{"formula": "LiCo6B4", "sg": "P-6m2", "xc": "DFT (PBE)", "spin polarization near the Fermi level [%]": -1.73, "largest single-site spin moment (m_max) [Bohr magnetons]": 0.311}
{"formula": "HfVN2", "sg": "P4/mmm", "xc": "WC", "remark": "doubtful", "spin polarization near the Fermi level [%]": 36.57, "largest single-site spin moment (m_max) [Bohr magnetons]": 0.790}
{"formula": "SnFe₆LiGe₃", "sg": "R3m", "xc": "DFT (PBEsol)", "remark": "doubtful", "spin polarization near the Fermi level [%]": -49.43}
{"formula": "VTaS₂Se₂", "case": "two-dimensional structure, using the TaNbS₂Se₂ cell parameters", "xc": "WC", "spin polarization near the Fermi level [%]": 30.28, "largest single-site spin moment (m_max) [Bohr magnetons]": 1.275}
{"formula": "RuTiSr₂O₆", "sg": "I4/m", "case": "ε_biax = +1.6% in the (001) plane, all other strains zero", "xc": "DFT (PBEsol)", "remark": "doubtful", "spin polarization near the Fermi level [%]": -50.28}
{"formula": "VGe₃", "sg": "Pm-3n", "xc": "DFT (r2SCAN)", "remark": "doubtful", "spin polarization near the Fermi level [%]": -11.54}
{"formula": "Fe3NiN", "sg": "Pm-3m", "case": "+1.5% uniaxial strain along [110], other dimensions held", "xc": "DFT (PBEsol)", "spin polarization near the Fermi level [%]": -52.50, "largest single-site spin moment (m_max) [Bohr magnetons]": 2.333, "strain energy [meV/atom]": 1.508, "uniaxial tensile stress (negative in compression) [GPa]": 4.583}
{"formula": "VMnFe4", "sg": "P-6m2", "xc": "DFT (PBEsol)", "remark": "doubtful", "spin polarization near the Fermi level [%]": 0.64, "largest single-site spin moment (m_max) [Bohr magnetons]": 2.742}